crystal; space group; theory; VB1–VB2 splitting [eV]
C34H20N2O8; P-1; r2SCAN+rVV10; 1.39
Au1 Ir1 S2; #166; r2SCAN; 0.19
Ac1 F1 O4 W1; #12; r2SCAN; 0.09
orthorhombic LiBH4; -; r2SCAN; 0.06
Ga3 La1 O7 Sr1; #35; r2SCAN; 0.01
Na6(PO4)2·H2O; #15; r2SCAN; 0.00
α-Mg2SiO4; -; r2SCAN; 0.19
Ba1 O9 Si3 Sr2; #2; r2SCAN; 0.25